When Mn2NiSi (I4/mmm) is calculated with DFT-PBEsol, the density of states within about 0.2 eV of the Fermi level is 0.780 states/eV per atom, the spin polarisation near the Fermi level is 27.74 %, the largest spin moment on one atom is 2.665 μB, the magnetocrystalline anisotropy (positive for an easy axis) is -0.018 meV/atom, the magnetocrystalline anisotropy per volume (positive for an easy axis) is -0.263 MJ/m³ and the orbital moment of the most magnetic element is 0.007 μB.

We ran OFR2 on PtCo3Al4 (No. 229) and found that its density of states within about 0.2 eV of the Fermi level is 0.357 states/eV per atom, its spin polarisation near the Fermi level is 56.69 % and its largest spin moment on one atom is 0.609 μB.